{"formula": "PtGeAs", "sg": "#14", "xc": "HSE06", "calculated band gap [eV]": 0.21}
{"formula": "NaNbTe₂", "sg": "#160", "xc": "r2SCAN", "volume [Å³/atom]": 25.5}
{"formula": "MgHCl", "sg": "#129", "xc": "r2SCAN", "density [g/cm³]": 2.30, "energy above competing phases [meV/atom]": 121, "cohesive energy [eV/atom]": 2.88}
{"formula": "Sr2AlNbO6", "sg": "Fm-3m", "xc": "HSE06", "calculated band gap [eV]": 4.52}
{"formula": "Heusler ScNi₂Al", "xc": "r2SCAN", "net moment [μB/atom]": 0.00}
{"formula": "cubic boron monophosphide", "xc": "HSE06", "calculated band gap [eV]": 1.96, "lab value": "band gap 2.0 eV (zinc blende)"}
{"formula": "RbPaCl₆", "sg": "#148", "xc": "r²SCAN+rVV10", "energy of formation [eV/atom]": -2.28}
{"formula": "ordered In₀.₂₅Al₀.₇₅As", "sg": "#215", "xc": "r²SCAN, of the electrons alone, at long wavelengths", "birefringence": 0.000, "refractive index": 2.991}